Ti2Rh (I4/mmm): theory against experiment

Lattice constant c. Calculations give 9.683 Å with GGA-PBEsol and 9.808 Å with r²SCAN. In the lab it is 9.882 Å (MoSi2 type).

Lattice constant a. Calculations give 3.05 Å with r²SCAN and 3.03 Å with GGA-PBEsol. In the lab it is 3.078 Å (MoSi2 type) and 3.06 Å (MoSi2 type, alloy with 30 at.% Rh).